Simulation summary

Compound & Symmetry & Theory & Formation energy [eV per atom] \\
\hline
triclinic BaI$_4$ & P-1, no. 2 & DFT (r2SCAN) & -1.43 \\